DFT results

Ga at an Ti site in a-TiB2, avg. over sites; r²SCAN (remark: not checked against measurements; a learned potential made the glass); substitution energy relative to bulk Ga and bulk Ti: 2.95 eV